According to r2SCAN, lanthanum cobalt germanide (LaCoGe$_{2}$) [#63] (element: Co) has an average screening contribution to the Co 2p3/2 shift of -0.26 eV.